Computed values

GaIrLi2 in F-43m, No. 216; r2SCAN+SOC (remark: The undoped crystal's own electrons and holes change the coefficient by 10 μV/K or more up to 10²¹ per cm³ at 300 K, up to 10²¹ at 600 K and up to 10²¹ at 900 K, and the second set's often at heavier doping and lower temperature too. Those values, of which some even have their sign reversed, hang on the overlap, and on giving electrons and holes the same relaxation time. HSE06 gives these bands no gap); intrinsic carrier concentration at 300 K: 8.7e+21 cm^-3; intrinsic carrier concentration at 600 K: 8.7e+21 cm^-3; intrinsic carrier concentration at 900 K: 8.8e+21 cm^-3
IrPTe in P213, No. 198; HSE06+SOC; intrinsic carrier concentration at 900 K: 1.2e+16 cm^-3
Sr2IrTaO6 in C2/m; r2SCAN+SOC; intrinsic carrier concentration at 900 K: 1.1e+16 cm^-3
1T-PtS2 in P-3m1, No. 164; HSE06+SOC; intrinsic carrier concentration at 600 K: 6.3e+14 cm^-3; intrinsic carrier concentration at 900 K: 9e+16 cm^-3
luzonite-type In3GaAs4 in P-43m; HSE06+SOC; intrinsic carrier concentration at 300 K: 1.5e+14 cm^-3; intrinsic carrier concentration at 600 K: 4.9e+16 cm^-3; intrinsic carrier concentration at 900 K: 4.6e+17 cm^-3
CsCl-type FeTi; r2SCAN+SOC (remark: The undoped crystal's own electrons and holes change the coefficient by 10 μV/K or more up to 10²¹ per cm³ at 300 K, up to 10²¹ at 600 K and up to 10²¹ at 900 K, and the second set's often at heavier doping and lower temperature too. Those values hang on the overlap, and on giving electrons and holes the same relaxation time. HSE06 gives these bands no gap); intrinsic carrier concentration at 300 K: 2.4e+21 cm^-3; intrinsic carrier concentration at 600 K: 2.4e+21 cm^-3; intrinsic carrier concentration at 900 K: 2.5e+21 cm^-3
CuP10 in P-1, No. 2; HSE06+SOC; intrinsic carrier concentration at 900 K: 9.3e+15 cm^-3
Ag3Se3Y in R-3, No. 148; r2SCAN+SOC (remark: The undoped crystal's own electrons and holes change the coefficient by 10 μV/K or more up to 10¹⁸ per cm³ at 900 K, and the second set's often at heavier doping and lower temperature too. Those values hang on the gap, and on giving electrons and holes the same relaxation time. r2SCAN usually makes a gap too narrow. HSE06 gives these bands a gap of 1.49 eV); intrinsic carrier concentration at 600 K: 1e+15 cm^-3; intrinsic carrier concentration at 900 K: 6.5e+16 cm^-3